amorphous In-Ga oxide (In:Ga = 1:2), O atom (bonded to 1 In and 2 Ga; 3.58 Å from the defect) at interstitial H (charge +1; as a hydroxyl; nearest metals Ga at 2.4 Å, Ga at 2.5 Å, In at 2.6 Å, Ga at 2.9 Å and In at 3.3 Å) by LAK on r2SCAN geometries (remark: such values missed their lab check; a learned potential made the glass; includes a lasting rearrangement of the glass) => C_Q (e²qQ/h) of ¹⁷O 4.56 MHz
α-cristobalite SiO2(101) surface with 4.9 single silanols/nm², etch step (*CH2)Si(CH3)3 + HCl(g) → *CH3 + SiCl(CH3)3(g) (HCl breaking the last Si-C back bond), in-plane cell area of 1.63 nm² by transition-state theory on rev-vdW-DF2//r2SCAN+rVV10 (remark: r2SCAN+rVV10 missed its lab check on barriers) => log10 of the reaction rate per free site in s⁻¹ from the gas phase at 1 Torr and 25 °C -9.5, log10 of the reaction rate per free site in s⁻¹ from the gas phase at 1 Torr and 250 °C -4.5, log10 of the reaction rate per free site in s⁻¹ from the gas phase at 1 Torr and 600 °C -1.8, decadic logarithm of the barrier-crossing rate constant in s⁻¹ from the adsorbed state at 25 °C -3.5, decadic logarithm of the barrier-crossing rate constant in s⁻¹ from the adsorbed state at 250 °C 3.3, decadic logarithm of the barrier-crossing rate constant in s⁻¹ from the adsorbed state at 600 °C 6.9
aqueous cleavage of the Sn-O bond of Sn(OH)3-OIn(OH)2(H2O) (a cluster model of an oxide of In, Ga, Zn or Sn, such as IGZO or ITO) by water, pure-water hydrolysis, 3 explicit water molecules added by r2SCAN-D4/SMD//B3LYP-D4 (remark: this method missed its lab check; includes the metal's uptake of water; the metal may hold too few waters; forms with a further bridge, which can be much lower, were left out) => Gibbs energy of activation Δ‡G from separated reactants (tin–oxygen bond cleavage, T = 25 °C) -62.5 kJ/mol, G_rel of the product complex (25 °C, reference: infinitely separated reactants) -77.6 kJ/mol
antiferrodistortive strontium titanate, fluorine-on-oxygen substitution neighboring an aluminum-on-titanium substitution (FO–AlTi), charge +1, spin 1/2, on the O site with 4 Sr and 2 Ti at a mean 2.49 Å, about C1 symmetry, nucleus: Al with 5 O at 1.87 to 1.88 Å and 1 F at 2.00 Å, part of the defect, 1.87 Å from the atom with the most spin by PBEsol on HSE06 geometries (remark: some of the distortion may be the host's own) => quadrupole coupling constant CQ(²⁷Al) 7.05 MHz, spin density integrated over the atom's Voronoi cell -0.007 electrons
bixbyite In2O3 [Ia-3], Mg on In's site next to Mo on In's site, charge +1, spin 1/2, on the In site with 6 O at a mean 2.18 Å and the In site with 6 O at a mean 2.19 Å, about C1 symmetry, nucleus: In with 6 O at 2.10 to 2.39 Å, 3.39 Å from the atom with the most spin by PBEsol on HSE06 geometries => ¹¹⁵In nuclear quadrupole coupling constant -97.9 MHz, spin density integrated over the atom's Voronoi cell 0.002 electrons
otherwise H-terminated InN(0001), reaction SiH2(g) + NH2* → NH(SiH3)* (insertion in a surface bond) at a surface In atom, 3/4 ML H, with an H-terminated In neighbour, 1.30 nm² supercell by r2SCAN+rVV10 (remark: the surface rearranged as it relaxed) => Bader charge of the reacting N atom at the transition state -1.52 e, Bader charge of the reacting H atom at the transition state -0.09 e, Bader charge of the reacting Si atom at the transition state 2.09 e
a-InGaZnO (In:Ga:Zn = 1:1:4), O atom (bonded to 2 In and 2 Zn; 3.26 Å from the defect) at an O vacancy holding one H (charge -1; as H on metal; the missing O was bonded to 1 In and 3 Zn; nearest metals Zn at 1.7 Å, Zn at 1.9 Å, Zn at 2.0 Å, In at 2.4 Å and Zn at 3.6 Å) by HSE06 on r2SCAN geometries (remark: such values missed their lab check; a learned potential made the glass; it may ionize in a larger cell; metals trap two of the electrons, and in HSE06 such forms are almost never as stable as charge +1; includes a lasting rearrangement of the glass) => C_Q (e²qQ/h) of ¹⁷O -2.09 MHz
bare (001)-oriented monoclinic HfO2, reconstructed, recoil ejection of O from the surface, PKA: O with 4 O–Hf bonds to the surface, depth from topmost atom: 2.13 Å, direction: outward normal, cell: 1.06 nm², temperature: 0 K by r2SCAN molecular dynamics (remark: not checked against measurements; it probably has to squeeze past another atom; from the kinematics of one elastic head-on hit from behind, so not a sputtering threshold) => E_min for He ions to deliver the threshold recoil 21.1 eV, E_min for Ne ions to deliver the threshold recoil 13.7 eV, E_min for Ar ions to deliver the threshold recoil 16.6 eV, E_min for Kr ions to deliver the threshold recoil 25.1 eV, E_min for Xe ions to deliver the threshold recoil 34.9 eV, threshold electron energy for knock-on ejection 90.6 keV